At the r2SCAN meta-GGA level, Cu_Pt in tetragonal Pt2VTa5 (#115) (substituted fraction x = 1/8) shows a density of electronic states g(E) within roughly 0.4 eV on either side of the Fermi level of 0.827 states/eV per atom, an electron spin polarization in an energy window around EF of 12.14 %, a net spin magnetization integrated over the cell of 4.165 μ_B and a maximum local spin moment of 1.170 μ_B.